Task: estimate the r²SCAN result for an O atom (bonded to 4 In; 3.67 Å from the defect) at an O vacancy (charge 0; the missing O was bonded to 2 In and 2 Zn; nearest metals In at 1.8 Å, Zn at 2.0 Å, Zn at 2.1 Å, In at 2.4 Å and Zn at 3.2 Å) in amorphous In-Ga-Zn oxide (In:Ga:Zn = 3:1:1) (remark: not checked against measurements; a learned potential made the glass; with the core hole its sign may differ).
Answer: O 1s BE shift (initial state only) vs. mean O BE of the defect-free film -0.01 eV and initial-state chemical shift of the O 1s XPS binding energy from the same atom's defect-free value -0.27 eV

Task: estimate the HSE result for an O vacancy with added F near the interface of Al2O3 on GaN(0001) (a-Al2O3/GaN(0001) Ga-face, interface 1, 0.8 Å into the a-Al2O3) (remark: one site in one model; shallow levels aren't counted).
Answer: charge state with the lowest formation energy at every Fermi level in the GaN gap 1 e

Q: What does r²SCAN-D4/SMD//B3LYP-D4 give for the H3PO4-aided aqueous reaction of water with the SiCN model cluster Si(CH3)(OH)2-NHSiH3 that breaks the Si–N bond (1 M etchant, 3 more waters treated explicitly, associative channel) (remark: this method missed its lab check; ωB97M-V's Si-N barriers are far below those from measured etch rates)?
A: The effective activation Gibbs energy at 25 °C (maximum rise above the lowest preceding minimum, reactants included) is 40.4 kJ/mol and the log10 of the per-bond transition state theory rate in s⁻¹ at 25 °C in 1 M etchant is 5.7.

Task: estimate the r²SCAN-D4//PBE0-D3(BJ) result for the gas-phase reaction Ru(C4H6)(CO)3 → Ru(CO)3 + butadiene (C4H6: butadiene) (remark: not checked against measurements).
Answer: bond strength as the dissociation enthalpy at T = 298 K 270.3 kJ/mol